First-principles data

With DFT (PBEsol), we obtain for polar orthorhombic (Pca21) HfO2 with Nd on 18.8% of the cation sites and compensating vacancies on 4.69% of the O sites (stress-free, one quasi-random Hf26Nd6O61 cell, single domain, axis 1 the long one and 3 along the polarization as counted from fluorite) (remark: not checked against measurements; the polar phase is strongly distorted) a stiffness matrix element C11 of 342 GPa, a stiffness matrix element C22 of 352 GPa, a stiffness matrix element C33 of 351 GPa, a stiffness matrix element C23 of 131 GPa, a stiffness matrix element C13 of 118 GPa and a stiffness matrix element C12 of 131 GPa. Calculations on the surface reaction hfac(ads) + HCOOH(ads) → Hhfac(ads) + HCOO(ads) on Ru(0001) (Hhfac: hexafluoroacetylacetone (enol), hfac: hexafluoroacetylacetonate) with harmonic transition-state theory on optB88-vdW//rev-vdW-DF2 (remark: the same calculation in rev-vdW-DF2 missed its lab check on barriers) yield a common logarithm of the rate constant of the back reaction in s⁻¹ per site, at 300 °C and unit coverages of 7.9.